Relaxed structures from a DFT study of the gas-phase ligand exchange W(CH3)6 + AlCl3 → W(CH3)5Cl + Al(CH3)Cl2

They can include metastable forms and fragments. Learned potentials proposed many of the starting structures.

The products' complex (1 Al, 6 C, 3 Cl, 18 H and 1 W atoms, singlet), relaxed in ωB97X-D3(BJ):
29
pbc="F F F"
W 0.197 -0.719 -0.212
C 2.33 -0.659 -0.129
H 2.723 0.339 0.089
H 2.615 -1.328 0.703
H 2.785 -1.039 -1.053
C -0.687 -1.603 1.475
H 0.153 -2.169 1.922
H -1.197 -1.031 2.255
H -1.394 -2.328 1.029
C -0.924 -0.993 -2.009
H -1.678 -1.765 -1.777
H -1.453 -0.088 -2.327
H -0.293 -1.358 -2.832
C 0.6 1.157 -1.241
H 1.237 1.846 -0.674
H -0.303 1.688 -1.563
H 1.152 0.821 -2.137
C -1.133 3.763 1.289
H -2.138 4.198 1.162
H -0.609 4.359 2.054
H -0.59 3.886 0.337
C 0.774 -2.678 -0.863
H -0.132 -3.294 -0.974
H 1.325 -2.696 -1.812
H 1.402 -3.137 -0.085
Al -1.237 1.903 1.801
Cl -2.076 0.645 0.167
Cl -2.218 1.341 3.593
Cl 0.769 0.937 1.813

The reactants' complex (1 Al, 6 C, 3 Cl, 18 H and 1 W atoms, singlet), relaxed in ωB97X-D3(BJ):
29
pbc="F F F"
W 0.59 0.402 -0.186
C -0.758 1.036 -1.682
H -0.274 1.931 -2.115
H -0.813 0.271 -2.475
H -1.783 1.298 -1.383
C 2.286 0.37 -1.463
H 2.341 -0.509 -2.121
H 3.221 0.438 -0.884
H 2.207 1.273 -2.093
C 1.401 -1.577 0.129
H 2.492 -1.525 0.265
H 1.202 -2.118 -0.814
H 0.971 -2.156 0.954
C 0.514 0.267 1.972
H 1.552 0.433 2.307
H 0.16 -0.678 2.398
H -0.108 1.084 2.375
C -1.232 -0.827 0.202
H -1.885 -0.014 0.568
H -1.058 -1.612 0.946
H -1.519 -1.215 -0.789
C 1.162 2.349 0.429
H 1.425 2.897 -0.492
H 0.287 2.848 0.879
H 2.005 2.412 1.13
Al -3.29 -1.653 0.451
Cl -3.645 -1.345 2.503
Cl -4.406 -0.428 -0.856
Cl -3.043 -3.652 -0.155
